When PbBiCuSnSe4 (R3m, No. 160) is calculated with r2SCANh, the calculated band-gap energy is 0.51 eV.
When InCl2F (Immm) is calculated with r2SCAN+rVV10, the calculated band-gap energy is 3.98 eV.